Calculated properties

Zr (space group #194), substitutional gold (Au_Zr)
functional: DFT-r2SCAN
magnetic moment of Au: 0 μB
relaxation volume: -9.9 Å³
shortest Au-Zr distance: 3.13 Å